First-principles data

When H_i in a-In-Zn-O (In:Zn = 1:1) (Zn–H–In bridge in charge state -1, Zn–H 1.73 Å, H–In 1.92 Å, min. H···O separation 2.78 Å) is calculated with r2SCAN meta-GGA (remark: a learned potential made the glass; this method's wavenumbers just missed their lab check), the maximum harmonic vibrational wavenumber of H is 1421 1/cm.
When interstitial H in amorphous Ga-Sn-Zn oxide (Ga:Sn:Zn = 1:2:4) (charge -1, with H bonded to Ga at 1.71 Å, Zn at 1.73 Å, and 2.47 Å from the nearest O) is calculated with r2SCAN meta-GGA (remark: a learned potential made the glass; this method's wavenumbers just missed their lab check), the maximum harmonic vibrational wavenumber of H is 1384 1/cm and the Bader charge of H is -0.45 e.
We ran r2SCAN meta-GGA on interstitial H in a non-crystalline In-Ga-Sn mixed oxide (In:Ga:Sn = 1:1:1 by moles of metal) (Sn-bound H in charge state -1, bond length 1.75 Å, min. H···O separation 2.62 Å) (remark: a learned potential made the glass; this method's wavenumbers just missed their lab check) and found that its maximum harmonic vibrational wavenumber of H is 1759 1/cm and its Bader charge of H is -0.40 e.
When H_int in a-InGaSnZnO, In:Ga:Sn:Zn = 2:1:1:2 (net charge -1, H bridging three Zn atoms at 1.66, 1.73 and 2.17 Å, minimum H–O separation 2.50 Å) is calculated with r2SCAN meta-GGA (remark: a learned potential made the glass; this method's wavenumbers just missed their lab check), the maximum harmonic vibrational wavenumber of H is 1548 1/cm and the Bader charge of H is -0.43 e.
When H_i in a-In-Sb-O (In:Sb = 5:1) (net charge -1, H bridging three In atoms at 1.89, 2.16 and 2.21 Å, minimum H–O separation 2.38 Å) is calculated with r2SCAN meta-GGA (remark: a learned potential made the glass; this method's wavenumbers just missed their lab check), the maximum harmonic vibrational wavenumber of H is 1297 1/cm and the Bader charge of H is -0.48 e.
We ran r2SCAN meta-GGA on interstitial H in a non-crystalline In-Al-Zn mixed oxide (In:Al:Zn = 3:1:2 by moles of metal) (Zn–H–Zn bridge in charge state -1, bonds of 1.67 and 1.68 Å, min. H···O separation 2.50 Å) (remark: a learned potential made the glass; this method's wavenumbers just missed their lab check) and found that its maximum harmonic vibrational wavenumber of H is 1379 1/cm and its Bader charge of H is -0.41 e.
We ran r2SCAN meta-GGA on an O vacancy occupied by a single H atom in amorphous In-Sn-Zn-O (In:Sn:Zn = 4:1:1) (In–H–In bridge in charge state -1, bonds of 1.86 and 2.12 Å, min. H···O separation 2.53 Å) (remark: a learned potential made the glass; this method's wavenumbers just missed their lab check) and found that its maximum harmonic vibrational wavenumber of H is 1450 1/cm and its Bader charge of H is -0.49 e.
We ran r2SCAN meta-GGA on H_i in a-In-Ta-O (In:Ta = 5:1) (In-bound H in charge state -1, bond length 1.71 Å, min. H···O separation 2.29 Å) (remark: a learned potential made the glass; this method's wavenumbers just missed their lab check) and found that its maximum harmonic vibrational wavenumber of H is 1867 1/cm and its Bader charge of H is -0.34 e.
When a single H trapped at an O vacancy in amorphous In–W–O with an In:W cation ratio of 5:1 (In–H–In bridge in charge state -1, bonds of 1.80 and 2.01 Å, min. H···O separation 2.46 Å) is calculated with r2SCAN meta-GGA (remark: a learned potential made the glass; this method's wavenumbers just missed their lab check), the maximum harmonic vibrational wavenumber of H is 1592 1/cm and the Bader charge of H is -0.45 e.
When a single H trapped at an O vacancy in amorphous In–La–O with an In:La cation ratio of 5:1 (net charge +1, H bridging three In atoms at 1.80, 2.11 and 2.26 Å, minimum H–O separation 2.48 Å) is calculated with r2SCAN meta-GGA (remark: a learned potential made the glass; this method's wavenumbers just missed their lab check), the maximum harmonic vibrational wavenumber of H is 1600 1/cm and the Bader charge of H is -0.47 e.
We ran r2SCAN meta-GGA on interstitial H in a non-crystalline In-Ga-Sn mixed oxide (In:Ga:Sn = 4:1:1 by moles of metal) (In–H–In bridge in charge state -1, bonds of 1.82 and 2.17 Å, min. H···O separation 2.57 Å) (remark: a learned potential made the glass; this method's wavenumbers just missed their lab check) and found that its maximum harmonic vibrational wavenumber of H is 1449 1/cm and its Bader charge of H is -0.44 e.